Computed values

Formula; Space group; System; Method; Volume [Å³/atom]
Ir2AgRh3Ni2Al8; Amm2; -; MACE-MPA-0 (machine-learned potential); 13.5
Ta4AlW5; P4/mmm; -1.2% biaxial strain in the (100) plane; r²SCAN; 16.3